{"compound": "Pm-3n V3Sn(111) on Fm-3m Cu(111), fit 3", "method": "r²SCAN+rVV10", "work of separation [J/m²]": 3.40, "shortest distance across [Å]": 2.45, "contact potential [eV]": -0.958}